Calculated properties

When Fm-3m Au(110) on P-3m1 CaMg2N2(10-11), fit 3 is calculated with r2SCAN+rVV10 (remark: this method failed a lab check: work of separation), the work of interfacial separation is 1.53 J/m². When the ZrSiS(001)/ZrSiSe(001) interface is calculated with r2SCAN+rVV10, the work of interfacial separation is 1.00 J/m², the shortest nearest-neighbor distance across the interface is 2.92 Å and the ΔΦ (film relative to the substrate) is -0.0937 eV. We ran r2SCAN+rVV10 on the CuInS2(110)/BiOF(001) interface and found that its work of interfacial separation is 0.518 J/m², its shortest nearest-neighbor distance across the interface is 2.18 Å and its interface dipole barrier is 1.05 eV. When the monoclinic HfZrO4(001) [ferroelectric hafnia (100)]/TaON(100) interface, lattice match 2 is calculated with r2SCAN+rVV10, the work of interfacial separation is 2.95 J/m², the shortest nearest-neighbor distance across the interface is 1.97 Å and the interface dipole barrier is -0.141 eV. When I-42d CuInSe2(101) on R-3c Cr2O3(01-12) is calculated with r2SCAN+rVV10, the work of interfacial separation is 0.711 J/m², the shortest nearest-neighbor distance across the interface is 2.20 Å and the interface dipole barrier is 0.493 eV. We ran r2SCAN+rVV10 on the Sb2Te3(0001)/Ag3PS4(010) interface and found that its work of interfacial separation is 0.292 J/m², its shortest nearest-neighbor distance across the interface is 2.94 Å and its interface dipole barrier is -0.458 eV. When the Ti2AlC(0001)/tetragonal HfO2(101) interface, lattice match 2 is calculated with r2SCAN+rVV10 (remark: this method failed a lab check: work of separation), the work of interfacial separation is 2.49 J/m². We ran r2SCAN+rVV10 on the Pd(110)/NbTe4(110) interface and found that its work of interfacial separation is 2.50 J/m², its shortest nearest-neighbor distance across the interface is 2.51 Å and its ΔΦ (film relative to the substrate) is 0.914 eV. We ran r2SCAN+rVV10 on the InGaP2(001) [zincblende (100)]/Zn3P2(001) interface and found that its work of interfacial separation is 0.797 J/m², its shortest nearest-neighbor distance across the interface is 2.40 Å and its interface dipole barrier is 0.0246 eV. When the Pt(110)/ThCu2P2(0001) interface is calculated with r2SCAN+rVV10 (remark: this method failed a lab check: work of separation), the work of interfacial separation is 2.75 J/m². We ran r2SCAN+rVV10 on Pnnm RuAs2(101) on Fd-3m Si(100) and found that its work of interfacial separation is 2.33 J/m², its shortest nearest-neighbor distance across the interface is 2.32 Å and its interface dipole barrier is -0.119 eV. When Fm-3m ThN(100) on P63/mmc Ru(10-11) is calculated with r2SCAN+rVV10, the work of interfacial separation is 3.20 J/m², the shortest nearest-neighbor distance across the interface is 2.51 Å and the ΔΦ (film relative to the substrate) is -2.66 eV. When the NdGaO3(001)/SrTiO3(110) interface is calculated with r2SCAN+rVV10, the work of interfacial separation is 3.18 J/m², the shortest nearest-neighbor distance across the interface is 1.96 Å and the interface dipole barrier is 0.240 eV. When the TiCoSb(110)/InP(110) interface is calculated with r2SCAN+rVV10, the work of interfacial separation is 2.39 J/m², the shortest nearest-neighbor distance across the interface is 2.20 Å and the interface dipole barrier is -0.181 eV. When Pnnm FeSe2(010) on P63mc CuI(11-20) is calculated with r2SCAN+rVV10, the work of interfacial separation is 0.359 J/m², the shortest nearest-neighbor distance across the interface is 2.32 Å and the interface dipole barrier is 0.416 eV. When Pnma CaSc2O4(001) on F-43m GaN(110) is calculated with r2SCAN+rVV10, the work of interfacial separation is 1.63 J/m², the shortest nearest-neighbor distance across the interface is 1.98 Å and the interface dipole barrier is -1.04 eV. We ran r2SCAN+rVV10 on the RuAl2(111)/trigonal Si3N4(10-10) interface and found that its work of interfacial separation is 2.65 J/m², its shortest nearest-neighbor distance across the interface is 1.80 Å and its interface dipole barrier is -0.275 eV. When P63/mmc Hf2S(0001) on Pnma Cr3C(010) is calculated with r2SCAN+rVV10, the work of interfacial separation is 4.94 J/m², the shortest nearest-neighbor distance across the interface is 2.43 Å and the ΔΦ (film relative to the substrate) is -0.334 eV. When the GaO2H(100)/cubic CdSe(110) interface is calculated with r2SCAN+rVV10, the work of interfacial separation is 0.587 J/m², the shortest nearest-neighbor distance across the interface is 2.33 Å and the interface dipole barrier is 0.0258 eV. When the IrP3(110)/InP(110) interface is calculated with r2SCAN+rVV10, the work of interfacial separation is 1.83 J/m², the shortest nearest-neighbor distance across the interface is 2.19 Å and the interface dipole barrier is -0.0327 eV. When the Al(100)/MgIn2S4(100) interface is calculated with r2SCAN+rVV10 (remark: this method failed a lab check: work of separation), the work of interfacial separation is 1.06 J/m². We ran r2SCAN+rVV10 on the Rh(110)/Ca2Ge(011) interface (remark: this method failed a lab check: work of separation) and found that its work of interfacial separation is 2.83 J/m². When the Sn(101)/V3B4(001) interface, lattice match 3 is calculated with r2SCAN+rVV10, the work of interfacial separation is 3.21 J/m², the shortest nearest-neighbor distance across the interface is 2.65 Å and the ΔΦ (film relative to the substrate) is 0.0227 eV. When Fm-3m NaH(100) on Fd-3m Ge(110), fit 2 is calculated with r2SCAN+rVV10, the work of interfacial separation is 0.669 J/m², the shortest nearest-neighbor distance across the interface is 1.57 Å and the interface dipole barrier is -1.52 eV.